{"formula": "amorphous Ga-Zn oxide (Ga:Zn = 1:5)", "case": "Ga atom (bonded to 4 O; 3.94 Å from the defect) at an O vacancy holding one H (charge -1; as H on metal; the missing O was bonded to 4 Zn; nearest metals Zn at 1.4 Å, Zn at 1.6 Å, Zn at 1.8 Å, Zn at 2.2 Å and Zn at 3.6 Å)", "xc": "LAK on r2SCAN geometries", "remark": "such values missed their lab check; a learned potential made the glass; metals trap two of the electrons, and in HSE06 such forms are almost never as stable as charge +1", "⁷¹Ga quadrupolar coupling constant C_Q [MHz]": 24.7}